Simulation summary

Al5C3N (space group P63/mmc) was studied in evGW0 from r2SCAN, where its evGW0 direct band gap equals 3.50 eV.